First-principles data

1. Si(100)-(2×1), with one H on each dimer atom, Cl atom (bonded to Si of the surface) of reacted GeCl4 (split into Cl3Ge (on Si) and Cl (on Si)), coverage 0.85 per nm²: r²SCAN+rVV10 (remark: other products may be lower) bond length Cl-Si (to the surface) 2.08 Å, height above the adsorbate-free surface's top heavy atom 1.7 Å